DFT results

At the PBEsol level, Bi2PbSnO6 [R3] (remark: doubtful: the cell is unstable against strain in DFT) shows a Voigt–Reuss–Hill shear modulus of 9.68 GPa, a Hill Young's modulus EH of 27.98 GPa, a single-crystal elastic constant C11 of 146.7 GPa, a single-crystal elastic constant C12 of 132.3 GPa, a single-crystal elastic constant C13 of 64.90 GPa and a single-crystal elastic constant C33 of 70.50 GPa.
According to PBEsol, ordered Mg0.75Hg0.25Te [P-43m] has a Voigt–Reuss–Hill shear modulus of 12.00 GPa, a Hill Young's modulus EH of 32.54 GPa, a single-crystal elastic constant C11 of 47.21 GPa, a single-crystal elastic constant C12 of 32.71 GPa, a single-crystal elastic constant C44 of 16.82 GPa and a ν (Hill average) of 0.356.
At the PET-MAD-S 1.6 (machine-learned potential) level, Mo3Ru5 [P-6m2] shows a Voigt–Reuss–Hill shear modulus of 49.49 GPa, a Hill Young's modulus EH of 138.3 GPa, a single-crystal elastic constant C11 of 275.0 GPa, a single-crystal elastic constant C12 of 214.7 GPa, a single-crystal elastic constant C13 of 163.8 GPa and a single-crystal elastic constant C33 of 407.1 GPa.
At the PET-OMat-S (machine-learned potential) level, Ta4Ni3PtSi4 [P-43m] shows a Voigt–Reuss–Hill shear modulus of 57.88 GPa, a Hill Young's modulus EH of 156.9 GPa, a maximum phonon frequency at Γ (simulation cell) of 351.1 cm⁻¹, an alloy formation enthalpy from the F-43m parent compounds TaPtSi and TaNiSi of -5.804 meV/atom, a ν (Hill average) of 0.356 and a vL (polycrystal) of 4.942 km s⁻¹.
According to MACE-MPA-0 (machine-learned potential), Ba4Pt4In2SnPbGe8 [I4mm] has a Voigt–Reuss–Hill shear modulus of 26.55 GPa, a Hill Young's modulus EH of 69.87 GPa, a maximum phonon frequency at Γ (simulation cell) of 191.9 cm⁻¹, an alloy formation enthalpy from the P4mm parent compounds Ba2Pt2InSnGe4 and Ba2Pt2InPbGe4 of 0.046 meV/atom, a ν (Hill average) of 0.316 and a vL (polycrystal) of 3.418 km s⁻¹.
At the PET-OMat-S (machine-learned potential) level, ordered FeCo2In0.25Ga0.75 [Pm-3m] shows a Voigt–Reuss–Hill shear modulus of 77.59 GPa, a Hill Young's modulus EH of 203.7 GPa, a maximum phonon frequency at Γ (simulation cell) of 291.4 cm⁻¹, an alloy formation enthalpy from the Fm-3m parent compounds FeCo2Ga and FeCo2In of 7.788 meV/atom, a ν (Hill average) of 0.312 and a vL (polycrystal) of 5.707 km s⁻¹.
According to WC, NaBaSrO6I [F-43m] has a Voigt–Reuss–Hill shear modulus of 53.91 GPa, a Hill Young's modulus EH of 134.3 GPa, a maximum phonon frequency at Γ (simulation cell) of 704.9 cm⁻¹, a ν (Hill average) of 0.245, a vL (polycrystal) of 5.368 km s⁻¹ and a S-wave velocity of the polycrystalline material of 3.118 km s⁻¹.
According to PBEsol, CsAsS3 [Immm] has a Voigt–Reuss–Hill shear modulus of 4.26 GPa, a Hill Young's modulus EH of 11.01 GPa, a maximum phonon frequency at Γ (simulation cell) of 477.8 cm⁻¹, a ν (Hill average) of 0.293, a vL (polycrystal) of 2.087 km s⁻¹ and a S-wave velocity of the polycrystalline material of 1.129 km s⁻¹.
At the PET-OMat-S (machine-learned potential) level, InAlGa4PAs5 [Cm] shows a Voigt–Reuss–Hill shear modulus of 36.51 GPa, a Hill Young's modulus EH of 91.05 GPa, a maximum phonon frequency at Γ (simulation cell) of 394.7 cm⁻¹, an alloy formation enthalpy from the Cm parent compounds InAl5PAs5 and InGa5PAs5 of -1.405 meV/atom, a ν (Hill average) of 0.247 and a calculated Vickers hardness (empirical relation) of 5.513 GPa.
According to PET-OMat-S (machine-learned potential), Cu5AuSn2 [Amm2] has a Voigt–Reuss–Hill shear modulus of 27.34 GPa, a Hill Young's modulus EH of 75.21 GPa and a ν (Hill average) of 0.376.
At the PET-MAD-S 1.6+D3(BJ) (machine-learned potential) level, YCuSTe [P2_1/c] shows a Voigt–Reuss–Hill shear modulus of 27.01 GPa, a Hill Young's modulus EH of 71.95 GPa, a ν (Hill average) of 0.332, a vL (polycrystal) of 4.193 km s⁻¹, a S-wave velocity of the polycrystalline material of 2.103 km s⁻¹ and a Debye characteristic temperature from elastic data of 253.7 K.
According to PBEsol, Zn2ZrF8 [C2/m] has a Voigt–Reuss–Hill shear modulus of 24.18 GPa, a Hill Young's modulus EH of 65.09 GPa, a ν (Hill average) of 0.346, a vL (polycrystal) of 4.805 km s⁻¹ and a S-wave velocity of the polycrystalline material of 2.333 km s⁻¹.
At the PBEsol level, Na2ThP2 [P-3m1] shows a Voigt–Reuss–Hill shear modulus of 31.28 GPa, a Hill Young's modulus EH of 77.55 GPa, a single-crystal elastic constant C11 of 109.2 GPa, a single-crystal elastic constant C12 of 33.02 GPa and a single-crystal elastic constant C13 of 30.01 GPa.
According to GFN1-xTB (tight binding), Ge2Si7C [Imm2] has a Voigt–Reuss–Hill shear modulus of 46.50 GPa, a Hill Young's modulus EH of 120.6 GPa, a ν (Hill average) of 0.296 and a calculated Vickers hardness (empirical relation) of 7.022 GPa.
According to MACE-MPA-0 (machine-learned potential), Fe3Co6Ni2Pd4 [Cm] has a Voigt–Reuss–Hill shear modulus of 72.26 GPa, a Hill Young's modulus EH of 190.1 GPa, a maximum phonon frequency at Γ (simulation cell) of 230.3 cm⁻¹, a ν (Hill average) of 0.316, a vL (polycrystal) of 5.353 km s⁻¹ and a S-wave velocity of the polycrystalline material of 2.779 km s⁻¹.
According to rVV10, Mg2SeBr2 [C2/m] has a Voigt–Reuss–Hill shear modulus of 15.72 GPa, a Hill Young's modulus EH of 40.02 GPa and a ν (Hill average) of 0.273.
According to r2SCAN, Cs2YbBr3Cl [Immm] has a Voigt–Reuss–Hill shear modulus of 8.20 GPa, a Hill Young's modulus EH of 21.48 GPa, an alloy formation enthalpy from the I4/mmm parent compounds Cs2YbCl4 and Cs2YbBr4 of -11.7 meV/atom, a ν (Hill average) of 0.311, a vL (polycrystal) of 2.614 km s⁻¹ and a S-wave velocity of the polycrystalline material of 1.369 km s⁻¹.
According to PET-OMAD-S (machine-learned potential), Zr2Pd2InSb [I-42d] has a Voigt–Reuss–Hill shear modulus of 51.40 GPa, a Hill Young's modulus EH of 135.2 GPa, a single-crystal elastic constant C11 of 181.3 GPa, a single-crystal elastic constant C12 of 93.63 GPa, a single-crystal elastic constant C13 of 92.13 GPa and a single-crystal elastic constant C33 of 179.0 GPa.
At the PBEsol level, Pb3SnS2Se2 [P4/mmm] shows a Voigt–Reuss–Hill shear modulus of 29.97 GPa, a Hill Young's modulus EH of 76.50 GPa, a single-crystal elastic constant C11 of 96.24 GPa, a single-crystal elastic constant C12 of 63.00 GPa, a single-crystal elastic constant C13 of 13.45 GPa and a single-crystal elastic constant C33 of 140.6 GPa.
According to Stillinger-Weber (force field), ordered CdS0.2Se0.8 [I-4m2] has a Voigt–Reuss–Hill shear modulus of 33.00 GPa, a Hill Young's modulus EH of 82.48 GPa, a single-crystal elastic constant C11 of 101.5 GPa, a single-crystal elastic constant C12 of 26.37 GPa, a single-crystal elastic constant C13 of 36.93 GPa and a single-crystal elastic constant C33 of 91.12 GPa.
At the PET-OMAD-S (machine-learned potential) level, Ag8In3 [C2/m] shows a Voigt–Reuss–Hill shear modulus of 20.16 GPa, a Hill Young's modulus EH of 56.45 GPa, a ν (Hill average) of 0.400, a vL (polycrystal) of 3.450 km s⁻¹, a S-wave velocity of the polycrystalline material of 1.408 km s⁻¹ and a Debye characteristic temperature from elastic data of 181.3 K.
According to MACE-MPA-0 (machine-learned potential), NiPd7Cu2Ag2 [P1] has a Voigt–Reuss–Hill shear modulus of 42.47 GPa, a Hill Young's modulus EH of 115.2 GPa, a maximum phonon frequency at Γ (simulation cell) of 198.2 cm⁻¹, an alloy formation enthalpy from the C2/m parent compounds Pd4CuAg and Ni4CuAg of 1.240 meV/atom, a ν (Hill average) of 0.356 and a vL (polycrystal) of 4.244 km s⁻¹.
According to PET-MAD-S 1.6 (machine-learned potential), IrSnTe4 [C2/m] has a Voigt–Reuss–Hill shear modulus of 18.53 GPa, a Hill Young's modulus EH of 48.46 GPa, a ν (Hill average) of 0.308, a vL (polycrystal) of 2.877 km s⁻¹, a S-wave velocity of the polycrystalline material of 1.517 km s⁻¹ and a Debye characteristic temperature from elastic data of 165.8 K.
According to PET-MAD-S 1.6 (machine-learned potential), ordered Mg0.5Cd0.5Se0.5Te0.5 [R3m] has a Voigt–Reuss–Hill shear modulus of 15.36 GPa, a Hill Young's modulus EH of 41.09 GPa, a ν (Hill average) of 0.338, a vL (polycrystal) of 3.680 km s⁻¹, a S-wave velocity of the polycrystalline material of 1.821 km s⁻¹ and a Debye characteristic temperature from elastic data of 194.2 K.